When the (101) surface of Cu2InBSe4 (space group I-4) (ending in Cu over Se, from the bulk band edges) is calculated with HSE06, the electron affinity is 3.91 eV.

We ran HSE06 on a disordered solid solution of Ag0.5Cu1.5CdGeS4 (space group Pmn2_1, orthorhombic) and found that its calculated band gap in the presence of spin-orbit coupling is 1.61 eV and its calculated Eg bowing factor is 0.42 eV.

When PdS2 (space group P2_1/c, monoclinic) is calculated with r2SCAN+rVV10, the E_exf is 26.3 meV Å⁻², the energy of exfoliation is 133 meV/atom, the single-layer ionisation potential is 5.75 eV and the electron affinity (EA) of a single layer is 4.33 eV.

We ran r2SCAN on a neutral oxygen-site vacancy in Ca2RuO4 (space group P2_1/c, monoclinic) (in the oxygen-rich limit, 4e position at fractional coordinates 0.04, 0.7, 0.82) and found that its formation energy before geometry optimization is 4.55 eV and its change in net magnetic moment is 0.0 Bohr magnetons.

When a (110)-oriented TaTe4 surface (space group P4/mcc, tetragonal) (Te-terminated, with Te and Ta beneath) is calculated with r2SCAN+rVV10, the displacement of surface tellurium atoms away from the middle of the slab is -0.12 Å.

We ran r2SCAN+rVV10 with HSE06 band edges on a magnesium-site vacancy in ordered Mg0.5Zn0.5Se (space group R3m, rhombohedral) and found that its E_ZPL (electron capture, initial charge -1) is 1.16 eV, its dFC (electron capture, initial charge state -1) is 0.45 eV, its average phonon energy ⟨ħω⟩ for electron trapping at a defect of charge -1 is 26 meV, its lower bound on the electron–phonon coupling strength (Huang–Rhys S) for electron capture at defect charge -1 is 17.6, its classical energy barrier to non-radiative electron capture by the defect in charge state -1 is 0.27 eV and its vertical emission energy for radiative electron capture by the -1 state is 0.70 eV.

We ran r2SCAN on the complex formed by substitutional lanthanum on the zirconium site and substitutional lanthanum on the zirconium site in monoclinic ZrO2 (space group P2_1/c, monoclinic) (remark: the host may rearrange around La_Zr–La_Zr(0)) and found that its transition level ε(0/2-) measured from the VBM is 0.47 eV.

When a (001)-oriented CaAlTaO5 surface (space group C2/c, monoclinic) (terminated by half a plane of CaAlO, with O beneath, from the bulk band edges) is calculated with HSE06, the ionisation energy is 7.78 eV.

When substitutional nitrogen on the oxygen site in orthorhombic antiperovskite Ca3SiO (space group Pnma, orthorhombic) (at the chemical potential limit most favorable to the defect) is calculated with r2SCAN with HSE06 band edges (remark: Its formation energy is below zero at every Fermi level, so either the crystal takes up this defect in bulk, or a competing phase that would limit it isn't listed), the formation energy with the Fermi level at midgap is -0.47 eV.

When copper on the niobium site in CuNb3O8 (space group P2_1/c, monoclinic) (at (0.25, 0.75, 0.42) on a 4e lattice site) is calculated with r2SCAN with HSE06 band edges (remark: further charges may be stable), the emission bandwidth at 300 K for hole capture by a center of charge -4 is 0.27 eV.

When zinc on the beryllium site in Zn3BeSe4 (space group P-43m, cubic) (at the chemical potential limit most favorable to the defect) is calculated with r2SCAN with HSE06 band edges, the formation energy with the Fermi level at midgap is -0.10 eV.

We ran r2SCAN with HSE06 band edges on Cl on O's site in rock-salt SrO (space group Fm-3m) and found that its transition level ε(+/0) measured down from the CBM is 0.02 eV.

We ran r2SCAN+rVV10 on the (10-1) surface of Bi3SbTe6 (space group P21/m) (ending in Te over Bi) and found that its displacement of surface tellurium atoms away from the middle of the slab is 0.05 Å.

We ran r2SCAN on a (20-1)-oriented B-Ta2O5 surface (O-terminated, with O (out of 3 O), Ta, O, 2 O (out of 3 O) and Ta beneath) and found that its surface formation energy is 1.33 J m⁻².

When a (001)-oriented NbCrP surface (space group Pnma, orthorhombic) (Nb-terminated, with P beneath) is calculated with r2SCAN, the E_vac − EF is 3.97 eV.

We ran HSE06 on a magnesium-site vacancy in Ba3MgNb2O9 (space group P-3m1, trigonal) and found that its transition level ε(4+/3+) measured from the VBM is 1.04 eV and its transition level ε(4+/3+) measured down from the CBM is 3.23 eV.